Within HSE06+D3(BJ)//r2SCAN+rVV10, an adsorbed nickel cluster of 2 atoms on single-layer WSe2 (most stable cluster geometry obtained, surface reaction not included) (remark: the same calculation in r2SCAN+rVV10 missed its lab check; an atom lies within the surface; the flat form isn't level) is found to have an Eb/n relative to isolated adatoms (positive = attractive) of -0.11 eV, an adatom detachment energy (one atom, final state an isolated adatom) of -0.22 eV and a mean adsorption energy per atom relative to free atoms (positive = exothermic) of 1.81 eV.

Ir_2/O-TiN(111) (full O layer on the next N sites) (most stable cluster geometry obtained, surface reaction not included) was studied in DFT-PBEsol (remark: the same calculation in r2SCAN+rVV10 missed its lab check; rests on an intact structure that is metastable against reacting with the surface; an idealized termination), where its Eb/n relative to isolated adatoms (positive = attractive) equals 1.49 eV, its adatom detachment energy (one atom, final state an isolated adatom) equals 2.97 eV, its ΔE per atom relative to bulk metal equals 4.64 eV and its mean adsorption energy per atom relative to free atoms (positive = exothermic) equals 3.74 eV.